Computed values

Task: estimate the r2SCAN result for CaMgHf2P4 in P4/mmm (+6.75% shear strain between [110] and [001]).
Answer: near-Fermi-level density of states (DOS, window half-width ≈ 0.2 eV) 0.192 states/eV per atom, strain energy 14.30 meV atom⁻¹ and shear stress 3.551 GPa

Q: What does PBE give for intermetallic LiAuCuTl in F-43m?
A: The near-Fermi-level density of states (DOS, window half-width ≈ 0.2 eV) is 0.270 states/eV per atom and the ⟨vF⟩ is 11.82 10⁵ m/s.

Q: What does vdW-DF give for SrTi2SnS6 (strontium titanium tin sulfide) in P4/mmm (P = 6 GPa)?
A: The near-Fermi-level density of states (DOS, window half-width ≈ 0.2 eV) is 0.282 states/eV per atom.

Task: estimate the PBE+D3(BJ) result for ordered GaSb0.5PAs0.5 in Imm2 (lattice fixed to that of Ga2AlP2As).
Answer: near-Fermi-level density of states (DOS, window half-width ≈ 0.2 eV) 0.385 states/eV per atom